Simulation summary

Within mTASK, HfTiSnS6 (hafnium titanium tin sulfide) (Cm) is found to have a calculated maximum bandgap in the neighbourhood of the Fermi energy of 1.329 eV and a calculated electronic gap between occupied and empty levels of 1.329 eV.
Within r2SCAN, antimony at the phosphorus position (Sb_{P}) (next to 3 Ru and 6 Zr) in ZrRuP (zirconium ruthenium phosphide) (P31m) (1 in 9) is found to have an a of 6.530 Å, a c-axis lattice parameter of 3.816 Å, an average distance from the impurity site to the 9 nearest atoms of 2.798 Å and a ΔV_atom/V_atom of 2.829 %.
MoTa2AlC3 (molybdenum tantalum aluminum carbide) (Cm) was studied in BEEF-vdW, where its D(E) averaged from about 0.4 eV below to about 0.4 eV above EF equals 0.383 states/eV per atom.
Within MS-B86bl, neutral aluminum on the iridium site (Al_{Ir}) in IrCuAl2 intermetallic (Cmme) (32-atom cell) is found to have a D(E) averaged from about 0.4 eV below to about 0.4 eV above EF of 0.237 states/eV per atom.
Within BEEF-vdW, a (100)-oriented surface of Be4B (beryllium boride) (P4/nmm) (8.3 Å film) is found to have a work function of 5.08 eV.
YWN3 (yttrium tungsten nitride) (Ama2) was studied in r2SCAN+SOC (remark: doubtful: it includes the strain energy of another functional's geometry), where its formation energy from the elements equals -1.18 eV/atom.
La2PbO5 (Pbam) was studied in r2SCAN, where its CBM effective mass equals 0.33 m_0.
Within HSE06, ruthenium at the cobalt position (Ru_{Co}) (next to 4 Co and 8 Fe) in Fe4Co3Pd intermetallic (I4/mmm) (1 in 12) (remark: doubtful: it includes the strain energy of another functional's geometry) is found to have a substitution energy of -0.43 eV.
A neutral silver vacancy (V_{Ag}) (next to 10 Ag and 2 Se) in Ag5Se (silver selenide) (P-62m) (36-atom cell, Ag-rich) was studied in MACE-MPA-0 (machine-learned potential), where its ΔEf equals 0.43 eV.
Within PBEsol, a (100)-oriented slab of Y8Ag2Ga intermetallic (about 8 Å thick (on the ordered crystal's own axes), with Li for the outermost Ag) is found to have a mean NN distance of 3.108 Å, a thickness t measured between outermost atomic centres of 7.739 Å and a nearest-neighbour separation between a substitutional atom and the host film of 3.217 Å.
Bismuth at the beryllium position (Bi_{Be}) in zinc-blende BeS (F-43m) (12.5% Bi) was studied in r2SCAN, where its a equals 5.105 Å, its average distance from the impurity site to the 4 nearest atoms equals 2.571 Å and its ΔV_atom/V_atom equals 14.97 %.
A (001)-oriented surface of Cu8Sn intermetallic (I4/mmm) (7.4 Å film) was studied in WC (remark: doubtful: the k-mesh, or the interpolation on it, may be too coarse), where its work function equals 4.41 eV.
Within GAM, Ni5InSn2 (Cmmm) (remark: doubtful: it includes the strain energy of another functional's geometry) is found to have a mixing enthalpy with respect to Cmmm Ni5In3 and Cmmm Ni5Sn3 of -8.804 meV atom⁻¹.
Neutral interstitial hydrogen (H_{i}) in Ti2NbRuAl4 intermetallic (Pmmm) (32-atom cell) was studied in PBEsol, where its D(E) averaged from about 0.4 eV below to about 0.4 eV above EF equals 0.624 states/eV per atom.
Mg5La6Ag intermetallic (Cmmm) was studied in PBEsol, where its Debye temperature ΘD from the average sound velocity equals 213.8 K.
AgCuSn intermetallic (I4/mmm) was studied in PET-OMAD-S (machine-learned potential), where its lowest ω_opt(Γ) (< 0 if imaginary) equals 59.70 cm⁻¹.
Ti substituting for Zr (site 3 of 5) in Zr12PdIn3 (P4/mmm) (4.17% Ti) was studied in HSE06 (remark: doubtful: the cells may differ in a second way, such as a distortion that only some of them made, so their differences needn't come from the stated change), where its D(E) averaged from about 0.4 eV below to about 0.4 eV above EF equals 0.749 states/eV per atom.
Within PBEsol, cadmium at the aluminum position (Cd_{Al}) in LiMoOsAl intermetallic (F-43m) (1 in 8) is found to have a D(E) averaged from about 0.4 eV below to about 0.4 eV above EF of 0.326 states/eV per atom.
Within HSE06, silicon at the gallium position (Si_{Ga}) (site 3 of 4) in In3Ga4PAs6 (Cm) (1 in 12) (remark: doubtful: it includes the strain energy of another functional's geometry) is found to have a substitution energy of 1.66 eV.
Cd2SiGeP4 (I-4) was studied in GLLB-SC, where its CBM effective mass equals 0.26 m_0.
Within vdW-DF, a (100)-oriented surface of RbNa2Bi intermetallic (Pmmn) (10.9 Å film) is found to have an electron affinity (EA) of 2.38 eV.
Within PBEsol, MgIrP (magnesium iridium phosphide) (Pnma) is found to have a D(E) averaged from about 0.4 eV below to about 0.4 eV above EF of 0.324 states/eV per atom.
Within PBEsol, IrAsTe (P213) is found to have a mean atomic volume of 19.6 Å3/atom.
Within PBEsol, HgMg2S2Se (Cm) is found to have a CBM effective mass of 0.11 m_0.